According to DFT-PBEsol, Co2CuAl3 in C2/m (-1.2% biaxial strain in the (001) plane) has a density of states within about 0.2 eV of the Fermi energy of 0.621 states/eV per atom, a spin polarization around the Fermi energy of -26.25 % and a maximum spin magnetic moment on a single atom of 0.548 μB. At the DFT (LDA) level, CoNiTi<sub>2</sub>O<sub>6</sub> in R3, no. 146 (+3.6% uniaxial strain along [0001]) (remark: not the ground state) shows a net spin moment of 0.50 μ_B/atom. According to MACE-MPA-0 (machine-learned potential), RuMoSi4 in Cmme has a formation energy from the elements of -0.42 eV/atom. According to DFT-PBE, MoWO<sub>6</sub> in Amm2, no. 38 (-0.8% biaxial strain in the (001) plane) (remark: doubtful: the result may have an error that comes from the set-up or the analysis) has an effective mass of electrons of 0.47 mₑ. According to HSE06@PBE, InGa<sub>2</sub>N<sub>3</sub> in P6<sub>3</sub>mc, no. 186 has a calculated E<sub>gap</sub> of 1.49 eV. At the DFT-PBEsol level, Zr<sub>3</sub>Cu<sub>4</sub>Pb<sub>2</sub> in P-62m, no. 189 shows a formation energy from the elements of -0.13 eV/atom. At the DFT (LDA) level, AgCrSeTe in R3m, no. 160 (+3% biaxial strain in the (0001) plane) shows a V/N of 22.8 Å^3/atom. According to DFT-PBE, Sn<sub>7</sub>Si in P-43m, no. 215 has a bulk modulus B<sub>0</sub> of 40 GPa. At the DFT-PBE level, Ti<sub>2</sub>NbVO<sub>8</sub> in Pmmm, no. 47 (-1% biaxial strain in the (001) plane) shows a longest Nb bond length in the first coordination shell of 1.999 Å and a strain perpendicular to the (001) plane of 0.417 %. According to DFT-HSE06, NiTe in P6<sub>3</sub>/mmc, no. 194 (on the lattice of CrTe) has a net spin moment of 0.84 μ_B/atom. According to BLYP, RuVNi<sub>2</sub>Si<sub>8</sub> in P4/mmm, no. 123 has a net spin moment of 0.14 μ_B/atom. According to DFT-PBEsol, 8H-SiC in P63mc (+1% biaxial strain in the (0001) plane) has an energy difference ΔE with respect to the unstrained lattice of 3.778 meV/atom and an average of the two in-plane principal stresses (tension taken as positive) of 5.711 GPa. At the DFT-r2SCAN level, HfSi<sub>4</sub>CGe<sub>4</sub> in R3m, no. 160 shows a calculated density of 5.112 g/cm^3, an avg. NN distance r<sub>NN</sub> of 2.260 Å, a unit cell dimension a of 3.580 Å, a c-axis lattice parameter of 52.09 Å and an average Hf-site bond length (4 nearest neighbors) of 2.813 Å. According to DFT-PBE, Tm<sub>2</sub>NiGa<sub>5</sub>Sn<sub>2</sub> in P4mm, no. 99 has a formation energy from the elements of -0.28 eV/atom. At the DFT-PBE level, GeSi11 in Cm shows a V/N of 20.8 Å^3/atom. According to vdW-DF-cx, CdZnSn<sub>2</sub>O<sub>6</sub> in R3, no. 146 has a hole effective mass (harmonic mean over directions) of 2.597 mₑ. At the WC level, KNbO<sub>3</sub> in P4mm, no. 99 (-1.5% uniaxial strain along [110]) shows an energy difference ΔE with respect to the unstrained lattice of 2.378 meV/atom and a uniaxial stress (tension positive) of -3.992 GPa. At the rev-vdW-DF2 level, a sheet of SnPtS2Se2 (+1% uniaxial strain in its plane, at right angles to a shortest lattice vector) shows a hole effective mass (harmonic mean over directions) of 0.423 mₑ, an energy difference ΔE with respect to the unstrained lattice of 0.868 meV/atom and a uniaxial stress as force per unit width (positive for tension) of 0.699 N/m. According to PW91, CdSnO<sub>2</sub> in P4/nmm, no. 129 has a calculated E<sub>gap</sub> of 0.00 eV. According to revTPSS, TlFeO3 in R-3c (-3% biaxial strain in the (10-10) plane, other dimensions held) has a net spin moment of 0.56 μ_B/atom. According to DFT-PBE, HfZrN<sub>2</sub> in P4/mmm, no. 123 has a density of states within about 0.2 eV of the Fermi energy of 0.308 states/eV per atom and a Fermi velocity averaged over the Fermi surface of 10.09 10⁵ m/s. At the MACE-MPA-0 (machine-learned potential) level, ZrAgZnC<sub>2</sub> in I-4m2, no. 119 (at 6 GPa) shows a lowest zone-center optical phonon frequency (negative if imaginary) of 26.75 cm⁻¹. According to DFT-PBEsol, a sheet of Cu<sub>2</sub>SeTe has an avg. NN distance r<sub>NN</sub> of 2.428 Å, a vertical height h between the lowest and highest atoms of 3.771 Å, a unit cell dimension a of 3.724 Å and an average Cu-site bond length (7 nearest neighbors) of 2.514 Å. At the DFT-PBE level, InGa<sub>3</sub>AsSb<sub>3</sub> in R3m, no. 160 shows a V/N of 29.8 Å^3/atom. According to rSCAN, Hf<sub>2</sub>TiC<sub>3</sub> in I4/mmm, no. 139 has a calculated E<sub>gap</sub> of 0.00 eV. According to DFT-PBEsol, CsCl-type MgPd in Pm-3m, no. 221 (+3% uniaxial strain along [001]) has a lowest zone-center optical phonon frequency (negative if imaginary) of 247.8 cm⁻¹. According to DFT-PBEsol, Al<sub>2</sub>PAs in P3m1, no. 156 (on the lattice of Ga2PAs) has a calculated minimum vertical band gap of 1.913 eV. At the DFT-PBE level, a sheet of NbSe<sub>2</sub> (+0.75% biaxial strain in its plane) (remark: without LO-TO splitting) shows an ω<sub>max</sub>(Γ) of 279 cm⁻¹. At the PBE+D3 level, SrCaNCl in R3m, no. 160 shows an average ε<sub>∞</sub> of 4.670. At the DFT-PBE level, Hf<sub>4</sub>Co<sub>7</sub>Ge<sub>6</sub> in Im-3m, no. 229 (-4.5% biaxial strain in the (001) plane) shows a density of states within about 0.4 eV of the Fermi energy of 0.454 states/eV per atom, an energy difference ΔE with respect to the unstrained lattice of 64.81 meV/atom and an average of the two in-plane principal stresses (tension taken as positive) of -17.38 GPa. At the PW91 level, HfZrNb<sub>4</sub>N<sub>6</sub> in C2/m, no. 12 shows a calculated E<sub>gap</sub> of 0.00 eV. According to DFT-PBE, In<sub>4</sub>PAs<sub>2</sub>Sb in Cm, no. 8 (remark: doubtful) has a G<sub>H</sub> of 24.22 GPa, a Hill-averaged Young's modulus of 61.97 GPa, a ν (Hill average) of 0.280, a calculated Vickers hardness (empirical relation) of 3.657 GPa, a longitudinal sound velocity v<sub>l</sub> (polycrystalline) of 3.901 km s⁻¹ and a transverse wave speed c<sub>T</sub> in a polycrystalline solid of 2.158 km s⁻¹.